According to LAK on r²SCAN geometries, an O atom (bonded to 3 In at 2.05 to 2.15 Å) in amorphous InGaZnO4 (defect-free, quenched sample 4) (remark: such values missed their lab check; a learned potential made the glass) has a quadrupole coupling C_Q of ¹⁷O of 4.38 MHz.